DFT results

We ran HSE06 on V_N near the SiO$_{2}$/GaN(1$\bar{1}$00) interface (3.3 Å into the GaN from interface 1, total charge +2, reaction: H in the N vacancy → the vacancy + H on a nearby anion) (remark: one path at one site in one model; not checked against measurements) and found that its barrier for the forward reaction is 2.03 eV, its reverse activation energy is 1.20 eV and its energy change of the reaction (products minus reactants) is 0.84 eV.
When a Si dangling bond (backed by three O) near the interface of SiO2 on Si(110) (4.3 Å into the amorphous SiO2 from interface 2, total charge 0, reaction: Si• + H2 → Si-H + H) is calculated with HSE06 (remark: one path at one site in one model; the reactants have a lower arrangement; this method missed its lab check), the barrier for the forward reaction is 0.22 eV.
We ran HSE06 on oxygen vacancy (V_O) close to the interface between amorphous SiO$_{2}$ and amorphous InGaZnO$_{4}$ (model 2) (6.4 Å into the amorphous InGaZnO4 from interface 2, total charge +1, reaction: H in the O vacancy → the vacancy + H on a nearby anion) (remark: one path at one site in one model; not checked against measurements) and found that its barrier for the forward reaction is 1.89 eV, its reverse activation energy is 1.48 eV and its energy change of the reaction (products minus reactants) is 0.42 eV.
When an N dangling bond (backed by two Si) near the interface of Si3N4 on the polar faces of GaN (1.8 Å into the amorphous Si3N4 from interface 2, the N face, (000-1), of GaN against Si3N4, total charge +1, reaction: among the atoms of N-H + H on an anion, a step that breaks N-H, N-Si and N-H and forms N-H, N-Si and N-H) is calculated with r²SCAN (remark: one path at one site in one model; a more direct path may be much lower; more than one step, with one saddle converged; not checked against measurements), the barrier for the forward reaction is 1.64 eV and the reverse activation energy is 2.62 eV.
When a •N=Si2 center near the interface of Si$_{3}$N$_{4}$ on Si(001) (1.6 Å into the amorphous Si3N4 from interface 1, total charge +1, reaction: N-H + H in a bond of the channel → bare N + H2) is calculated with HSE06 (remark: one path at one site in one model; not checked against measurements), the barrier for the forward reaction is 2.61 eV.
When a Si dangling bond (backed by three Si) near the interface of Si2N2O on Si(001) (1.0 Å into the Si from interface 2, total charge -1, reaction: Si-H + H in a bond of the channel → bare Si + H2) is calculated with HSE06 (remark: one path at one site in one model; the bonds that change differ from those named; this method missed its lab check), the barrier for the forward reaction is 2.01 eV.
When an O vacancy near the interface of HfO2/SiO2 on Si(001) (0.3 Å into the Si from interface 1, the upper (001) face of Si against SiO2, total charge 0, reaction: Si-Si + H2O → Si-OH + H-Si) is calculated with HISS (remark: one path at one site in one model; not checked against measurements), the barrier for the forward reaction is 3.54 eV, the reverse activation energy is 1.85 eV and the energy change of the reaction (products minus reactants) is 1.69 eV.
When a •N=Si2 center near the interface of Si$_{4}$O$_{5}$N$_{2}$ on Si(001) (4.6 Å into the amorphous Si4O5N2 from interface 2, total charge 0, reaction: N-H → bare N + H on a nearby anion) is calculated with RPBE (remark: one path at one site in one model; not checked against measurements), the barrier for the forward reaction is 2.62 eV, the reverse activation energy is 0.51 eV and the energy change of the reaction (products minus reactants) is 2.10 eV.
When O vacancy near the amorphous Al$_{2}$O$_{3}$/amorphous InGaZn$_{4}$O$_{7}$ interface (0.1 Å into the amorphous Al2O3 from interface 1, total charge +1, reaction: H in the O vacancy → the vacancy + H on a nearby anion) is calculated with HSE06 (remark: one path at one site in one model; not checked against measurements), the barrier for the forward reaction is 1.52 eV, the reverse activation energy is 0.99 eV and the energy change of the reaction (products minus reactants) is 0.53 eV.
When a Si dangling bond back-bonded to three O atoms near the interface of SiO$_{2}$ on Si$_{0.75}$Ge$_{0.25}$(110) strained to Si (4.3 Å into the amorphous SiO2 from interface 2, total charge +1, reaction: Si-H + H on an anion → bare Si + H2) is calculated with HISS (remark: one path at one site in one model; the same calculation in HSE06 missed its lab check), the barrier for the forward reaction is 1.06 eV, the reverse activation energy is 0.27 eV and the energy change of the reaction (products minus reactants) is 0.79 eV.
We ran HISS on an N dangling bond (backed by three Ga) near the interface of Al2SiO5 on GaN(0001) (1.1 Å into the GaN from interface 2, the N face, (000-1), of GaN against Al2SiO5, total charge +1, reaction: among the atoms of N-H + H on an anion, a step that breaks N-H, Al-O, O-H, O-Al, Al-O and Al-O and forms N-H, Al-O, O-Al, Al-O, O-Al and O-H) (remark: one path at one site in one model; a more direct path may be much lower; an end point may not be fully relaxed; more than one step, with one saddle converged; the path dips below its start; not checked against measurements) and found that its barrier for the forward reaction is 0.68 eV.
When an O vacancy near the interface of amorphous HfO2 on amorphous Al2O3 (0.1 Å into the amorphous Al2O3 from interface 1, total charge 0, reaction: the O vacancy + H2 → 2 H on its cations) is calculated with HSE06 (remark: one path at one site in one model; more than one step, with one saddle converged; a lower spin state wasn't relaxed; not checked against measurements), the barrier for the forward reaction is 0.96 eV and the reverse activation energy is 2.17 eV.